Calculated properties

isolated Cr atom on suspended single-layer h-BN containing a V_B, strained 6% biaxially in tension, where it lands, in a periodic sheet of 71 atoms by HSE06+rVV10 on r2SCAN+rVV10 geometries → highest filled level relative to the vacuum (on the atom's side) -6.31 eV, lowest empty level relative to the vacuum (on the atom's side) -2.52 eV
one Ru atom on free-standing pristine monolayer h-BN, at 6% biaxial tension, where it lands, in a periodic sheet of 72 atoms by r2SCAN+rVV10 → highest filled level relative to the vacuum (on the atom's side) -4.43 eV, lowest empty level relative to the vacuum (on the atom's side) -2.85 eV
Al adatom on free-standing 1H-WSe$_{2}$ monolayer with a W monovacancy, where it lands from above, in a periodic sheet of 80 atoms by r2SCAN+rVV10 → highest filled level relative to the vacuum (on the atom's side) -5.20 eV, lowest empty level relative to the vacuum (on the atom's side) -4.65 eV
single V atom on free-standing monolayer 1H-WS$_{2}$ with a single W vacancy, where it lands, in a periodic sheet of 80 atoms by HSE06+rVV10 on r2SCAN+rVV10 geometries → highest filled level relative to the vacuum (on the atom's side) -5.40 eV, lowest empty level relative to the vacuum (on the atom's side) -4.83 eV
one W adatom on free-standing monolayer h-BN with a four-atom hole (one N and its three neighbours) whose 6 rim atoms are replaced by O, where it lands, in a periodic sheet of 68 atoms by HSE06+rVV10 on r2SCAN+rVV10 geometries → highest filled level relative to the vacuum (on the atom's side) -3.84 eV, lowest empty level relative to the vacuum (on the atom's side) -1.65 eV
one Ca atom on free-standing monolayer h-BN with a single N vacancy, where it lands from above, in a periodic sheet of 71 atoms by HSE06+rVV10 on r2SCAN+rVV10 geometries → highest filled level relative to the vacuum (on the atom's side) -3.55 eV, lowest empty level relative to the vacuum (on the atom's side) -2.39 eV
Co adatom on freestanding h-BN monolayer with a one-ring, six-atom pore, 6 rim atoms each bonded to one H, where it lands, in a periodic sheet of 72 atoms by HSE06+rVV10 on r2SCAN+rVV10 geometries → highest filled level relative to the vacuum (on the atom's side) -4.08 eV, lowest empty level relative to the vacuum (on the atom's side) -2.19 eV
isolated Ag atom on suspended single-layer h-BN containing a V_B, strained 2% biaxially in tension, where it lands, in a periodic sheet of 71 atoms by HSE06+rVV10 on r2SCAN+rVV10 geometries → highest filled level relative to the vacuum (on the atom's side) -6.27 eV, lowest empty level relative to the vacuum (on the atom's side) -3.81 eV